{"formula": "Rb2CeAg2Te4", "sg": "#12", "xc": "r²SCAN+rVV10", "volume [Å³/atom]": 33.2}
{"formula": "Cs2MgCdBi2", "sg": "#115", "xc": "r²SCAN+rVV10", "mean Bader basin volume (Cs) [Å³]": 41.9, "mean Bader basin volume (Mg) [Å³]": 8.8, "mean Bader basin volume (Cd) [Å³]": 26.1, "mean Bader basin volume (Bi) [Å³]": 53.3}
{"formula": "Ti3Ta3N", "sg": "#227", "xc": "r2SCAN meta-GGA", "states at Fermi level with spin-orbit coupling [per eV per atom]": 0.93, "cohesive energy with spin-orbit coupling [eV/atom]": 6.20}
{"formula": "FeNi5Pd2", "sg": "#139", "xc": "r2SCAN meta-GGA", "reflectance (450 nm) [%]": 64, "reflectance (550 nm) [%]": 71, "reflectance (633 nm) [%]": 73, "reflectance (650 nm) [%]": 73}
{"formula": "Ca2RuGa6", "sg": "#164", "xc": "r2SCAN meta-GGA", "quadrupole coupling size (Ru) [MHz]": 16.6, "highest NQR line (Ru) [MHz]": 4.97, "field gradient Vzz (Ga) [×10²¹ V/m²]": -7.38, "field gradient's asymmetry (Ga)": 0.01, "quadrupole coupling size (Ga) [MHz]": 30.5, "highest NQR line (Ga) [MHz]": 15.3}
{"formula": "Ce2O2BrCl", "sg": "P4mm", "xc": "r²SCAN+U", "electron mass (in the ab plane) [m_e]": 1.5, "electron mass (along c) [m_e]": 3.9}
{"formula": "K3Ba2CeO6", "sg": "#12", "xc": "HSE06 hybrid DFT", "sizes of the largest moments within atomic spheres (O) [μB]": 0.23}
{"formula": "Ta4FeRh", "sg": "#124", "xc": "r2SCAN meta-GGA", "log moment slope with log volume": 4.70, "hydrostatic bulk modulus [GPa]": 222}